DFT results

Ca6SnO8 (Fm-3m); r²SCAN; calculated Kane energy of the transition across the least direct gap: 3.88 eV
orthorhombic MgGaO4B (Pnma), gap: HSE06, wavelength: 589, thickness: 500; r²SCAN; calculated Kane energy of the transition across the least direct gap: 1.15 eV
tetragonal Cu2BaO2 (I41/amd), gap: G0W0, wavelength: 589, thickness: 500; r2SCAN+rVV10; calculated Kane energy of the transition across the least direct gap: 0.00 eV
Y4Zr3O12 (P-1), gap: HSE06, wavelength: 589, thickness: 500; r²SCAN; calculated Kane energy of the transition across the least direct gap: 0.08 eV
trirutile VTa2O6; r2SCAN+U; calculated Kane energy of the transition across the least direct gap: 0.00 eV; calculated height of the onset of absorption above the band gap: 0.21 eV; birefringence at 589 nm: 0.644; refractive index at 589 nm: 2.13
orthorhombic Ag2BaSiS4 (I222), gap: HSE06, wavelength: 589, thickness: 500; r2SCAN+rVV10; calculated Kane energy of the transition across the least direct gap: 0.06 eV
orthorhombic In2Ca3O6 (Pmc21); r²SCAN; calculated Kane energy of the transition across the least direct gap: 0.27 eV
cubic AlSr2SbO6 (Fm-3m); r²SCAN; calculated Kane energy of the transition across the least direct gap: 0.00 eV
orthorhombic Nd2BaS4 (Pnma); r²SCAN (remark: 4f levels left out); calculated Kane energy of the transition across the least direct gap: 0.00 eV
trigonal ordered GaSe0.5S0.5 (P3m1); r²SCAN; calculated Kane energy of the transition across the least direct gap: 0.66 eV
CdZnSe2 (P-4m2); r²SCAN; calculated Kane energy of the transition across the least direct gap: 7.25 eV
TiSnO4 (Cmmm), gap: HSE06, wavelength: 589, thickness: 500; r²SCAN; calculated Kane energy of the transition across the least direct gap: 0.00 eV
KAlTe2 (I4/mcm), gap: HSE06, wavelength: 589, thickness: 500; r²SCAN; calculated Kane energy of the transition across the least direct gap: 0.00 eV
rhombohedral Nb3ZrO6 (R-3), gap: HSE06, wavelength: 589, thickness: 500; r²SCAN; calculated Kane energy of the transition across the least direct gap: 0.08 eV
monoclinic ZnMg2Te3 (Cc); r²SCAN; calculated Kane energy of the transition across the least direct gap: 12.68 eV
monoclinic GePN3 (P21); r²SCAN; calculated Kane energy of the transition across the least direct gap: 0.35 eV
monoclinic TaCu3TeSe2S (Cm); r2SCAN+rVV10; calculated Kane energy of the transition across the least direct gap: 0.05 eV
alpha-MoMnO4; r2SCAN+U; calculated Kane energy of the transition across the least direct gap: 0.00 eV; calculated height of the onset of absorption above the band gap: 0.14 eV; birefringence at 589 nm: 0.091; refractive index at 589 nm: 2.29; vs observed: refractive index 2.11 (mean index, strongly birefringent)
orthorhombic GaY3S6 (Cmc21); r²SCAN; calculated Kane energy of the transition across the least direct gap: 0.00 eV
Ge4SeS3 (P-1), gap: HSE06, wavelength: 589, thickness: 500; r2SCAN+rVV10; calculated Kane energy of the transition across the least direct gap: 0.25 eV
trigonal VMg2O3 (P-3m1); r2SCAN+U; calculated Kane energy of the transition across the least direct gap: 0.00 eV; calculated height of the onset of absorption above the band gap: 0.93 eV; birefringence at 589 nm: 0.141; refractive index at 589 nm: 2.02
double perovskite TaDySr2O6, gap: HSE06, wavelength: 470, thickness: 500; r²SCAN (remark: 4f levels left out); calculated Kane energy of the transition across the least direct gap: 0.23 eV
hexagonal Hf3AgCa3F20 (P63/m), gap: HSE06, wavelength: 589, thickness: 500; r²SCAN; calculated Kane energy of the transition across the least direct gap: 1.33 eV
tetragonal GaCu2BS4 (I-4), gap: HSE06, wavelength: 589, thickness: 500; r²SCAN; calculated Kane energy of the transition across the least direct gap: 1.61 eV